DFT results

Compound, Space group, Theory, "E_onset (direct absorption, α = 1/μm) [eV]", Calculated optical absorption onset relative to E_g [eV], "E_onset (direct absorption, α = 10/μm) [eV]", Direct absorption coefficient at 589 nm [per μm], Ideal solar cell efficiency for a 0.5 μm thick absorber with direct absorption only [%]
Cs4KH3F2, Immm, r2SCAN+rVV10 shifted to the HSE06 gap, 3.91, 0.08, 4.42, 0.00, 0.1
Ba2ZnS3, Pnma, r2SCAN+rVV10 shifted to the HSE06 gap, 3.33, 0.33, 3.99, 0.00, 1.7